Calculated properties

In10Al2AsPSb10 in P1 by MACE-MPA-0 (machine-learned potential) → formation energy -0.13 eV/atom